Crystal & Symmetry & Case & Theory & Remark & Result \\
\hline
MgMnAu2 & P4/mmm & - & PBEsol+SOC & - & density of states within about 0.2 eV of the Fermi level 0.423 states/eV per atom; largest spin moment on one atom 3.832 μB; largest orbital moment on one atom, in size 0.029 μB \\
NiV2Se4 & No. 12 & - & DFT-LDA & - & density of states within about 0.2 eV of the Fermi level 0.819 states/eV per atom \\
ZrAg4(110) slab & No. 87 & 4.6 Å thin film & HSE & - & density of states within about 0.2 eV of the Fermi level 0.521 states/eV per atom \\
Y3ZnGa3Ge2 & No. 189 & - & DFT-LDA & - & density of states within about 0.2 eV of the Fermi level 0.359 states/eV per atom \\
tetragonal BaFe2As2(101) slab & - & 3.7 Å thin film & GGA-PBEsol & - & density of states within about 0.2 eV of the Fermi level 0.736 states/eV per atom; spin polarisation near the Fermi level -50.20 %; largest spin moment on one atom 2.103 μB \\
Zr2TiNi & No. 99 & - & GGA-PBEsol & - & density of states within about 0.2 eV of the Fermi level 0.985 states/eV per atom; mean Fermi velocity 2.551 10⁵ m/s \\
MgHf2Ni4Al & P-3m1 & (10-10) surface, 3.6 Å film & DFT-LDA & - & density of states within about 0.2 eV of the Fermi level 0.776 states/eV per atom \\
Mg4PtPdGe2(11-20) slab & No. 187 & 6.6 Å thin film & r²SCAN & - & density of states within about 0.2 eV of the Fermi level 0.422 states/eV per atom \\
Sr2NiGe2(010) slab & No. 12 & 6.4 Å thin film & r²SCAN & - & density of states within about 0.2 eV of the Fermi level 0.712 states/eV per atom \\
TaSn2(101) slab & No. 140 & 4.3 Å thin film & rVV10 & doubtful: the cells may differ in a second way, such as a distortion that only some of them made, so their differences needn't come from the stated change & density of states within about 0.2 eV of the Fermi level 0.780 states/eV per atom \\
Ti4C2SSe(11-20) slab & No. 187 & 4.8 Å thin film & DFT-LDA & doubtful & density of states within about 0.2 eV of the Fermi level 0.471 states/eV per atom \\
Te(001) slab & No. 221 & 16.2 Å thin film & mBEEF & - & density of states within about 0.2 eV of the Fermi level 0.614 states/eV per atom \\
Y3PtAl3Ge2 & No. 189 & - & HSE & - & density of states within about 0.2 eV of the Fermi level 0.355 states/eV per atom \\
Sc4FeCo3(100) slab & No. 139 & 6.5 Å thin film & GGA-PBEsol & - & density of states within about 0.2 eV of the Fermi level 1.182 states/eV per atom; largest spin moment on one atom 2.012 μB \\
Mg6AuBi2(10-10) slab & No. 189 & 19.8 Å thin film & SCAN+rVV10 & - & density of states within about 0.2 eV of the Fermi level 0.179 states/eV per atom \\
Pd3Ag2Sn & Cmmm & (010) surface, 18.4 Å film & MGGAC & - & density of states within about 0.2 eV of the Fermi level 0.259 states/eV per atom \\
Sr4ZnIn & P4/mmm & (110) surface, 11.2 Å film & HSE & - & density of states within about 0.2 eV of the Fermi level 0.680 states/eV per atom \\
RuIr3(110) slab & No. 123 & 7.6 Å thin film & HSE & - & density of states within about 0.2 eV of the Fermi level 1.024 states/eV per atom \\
HfNbCSn & No. 186 & - & r2SCAN+SOC & - & density of states within about 0.2 eV of the Fermi level 0.510 states/eV per atom \\
HfSbSe4 & No. 12 & - & r²SCAN & - & density of states within about 0.2 eV of the Fermi level 0.311 states/eV per atom \\
TiPd4Al3(11-20) slab & No. 166 & 6.5 Å thin film & WC & - & density of states within about 0.2 eV of the Fermi level 0.558 states/eV per atom \\
In3Sb2 & P-3m1 & - & HSE & - & density of states within about 0.2 eV of the Fermi level 0.309 states/eV per atom \\
CaLaNi4Ge2 & No. 187 & - & HSE & - & density of states within about 0.2 eV of the Fermi level 0.474 states/eV per atom \\
MgCu2(10-10) slab & No. 194 & 8.5 Å thin film & GGA-PBEsol & - & density of states within about 0.2 eV of the Fermi level 0.398 states/eV per atom \\